| formula | symmetry | system | functional | remark | result |
|---|---|---|---|---|---|
| Ga3NAs2(100) | Imm2 | 5.7 Å slab | LDA | - | ionization potential 5.30 eV |
| NaSbTe2(11-20) | P3m1 | 10.4 Å slab | HSE06@PBE | doubtful: the cells may differ in a second way, such as a distortion that only some of them made, so their differences needn't come from the stated change | E_vac − E_CBM 4.16 eV |
| Sn3Ge2SiN8 | Pm | - | MACE-MPA-0+D3(BJ) (machine-learned potential) | - | heat of formation -0.17 eV atom⁻¹ |
| GeSiCSn | P3m1 | (11-20) surface, 5.6 Å film | PBE | - | vacuum work function 5.00 eV |
| MnSb | - | (11-20) slab, thickness ~8 Å, Pt replacing the outermost Mn atoms | PBE | - | magnetic moment 0.56 μB per atom |
| Cd4TeSe3 | P-43m | - | PET-MAD-S 1.6+D3(BJ) (machine-learned potential) | - | energy of mixing ΔE_mix (reference states: CdTe and CdSe, both in space group F-43m) 10.94 meV atom⁻¹ |
| CsCl-type TiZn(110) | - | 8.8 Å slab | PBEsol | - | vacuum work function 4.63 eV |
| YLuScAlO6 | R3 | - | PBEsol | - | average high-frequency dielectric constant 4.343; direction-averaged n(0) 2.084; birefringence Δn (n_e − n_o) -0.078 |
| In2TeSe | P6_3mc | 2D slab, 2-layer stack | MACE-MPA-0+D3(BJ) (machine-learned potential) | - | cleavage energy 0.31 J/m2 |
| L21 MnNi2Si(110) | - | 4.0 Å slab | PBE | - | mean density of states in a window of roughly ±0.2 eV centred on E_F 0.614 states/eV per atom; spin polarization near the Fermi level -9.41 %; largest atomic spin magnetic moment 3.859 Bohr magnetons |
| WMo3S8 | Pmm2 | neutral antisite W on the Mo sublattice (W(Mo)) (site 1 of 3), simulation box of 24 atoms | GFN1-xTB (tight binding) | doubtful: it relaxed to a cell whose proportions differ from the given one's by over 8% | calculated widest gap in the density of states around E_F 0.910 eV; calculated HOMO-LUMO energy gap ΔE_HL 0.910 eV |
| ZrHfO4 | P2_1/m | - | PET-MAD-S 1.6+D3(BJ) (machine-learned potential) | - | atomic volume 11.6 Å^3/atom |